We ran HSE06 on r2SCAN geometries on AlN (P63mc) at a doping level of 3.0×10²¹ cm⁻³ (6.25% substitution of N by Te) (neutral dopants in a periodic supercell, undoped r2SCAN lattice parameters, without SOC) (remark: not checked against measurements; the structure may be peculiar to so small a cell) and found that its theoretical mean energy of the third-lowest majority-spin impurity band in the gap (above the valence band edge) is 2.34 eV, its theoretical bottom of the third-lowest majority-spin impurity band in the gap (above the valence band edge) is 1.81 eV, its theoretical top of the third-lowest majority-spin impurity band in the gap (above the valence band edge) is 2.59 eV, its filling of the third-lowest majority-spin impurity band in the gap is 100 %, its share on Te of the third-lowest majority-spin impurity band in the gap is 2.0 % and its share on Te's neighbors of the third-lowest majority-spin impurity band in the gap is 37 %.
We ran optB86b-vdW on r2SCAN geometries on vacancy-mediated migration of Cd in RhAl (No. 221) (replacing aluminum, with an aluminum-site vacancy as its partner) (remark: not checked against measurements) and found that its solute-vacancy binding energy (positive if they attract) is -0.05 eV.
When the band of the bend of CH bonded to two C and Co (the 2nd highest in wavenumber of 6 such; one mode per cell) at the reacting site after the step CoCp(CO)2 → Co(C5H5)(CO)* + CO* on clean Ir(111) surface (cell covering 1.0 square nanometres) is calculated with DFT-PBEsol (remark: not checked against measurements; the product may have lower forms), the infrared intensity (per cell, field normal to the surface) is 0.0 km/mol.
We ran r2SCAN+rVV10 on the band of the O-H stretch of OH bonded to Hf (the lower in wavenumber of 2 such; one mode per cell) at the reacting site before the step O-H* + O-Hf(OH)3* → (O)2Hf(OH)2* + H2O (earlier: HfCl4 binds at O-H and loses Cl as HCl, then H2O replaces the grafted group's Cl with OH, releasing HCl (three times)) on OH-terminated amorphous SiO2 (4.1 OH nm⁻²) (cell covering 1.5 square nanometres) (remark: such values missed their lab check in r2SCAN+rVV10; one small patch, and a learned potential made the glass) and found that its harmonic wavenumber is 3826 cm-1, its anharmonic wavenumber (Morse estimate) is 3642 cm-1 and its harmonic wavenumber with D in place of H is 2785 cm-1.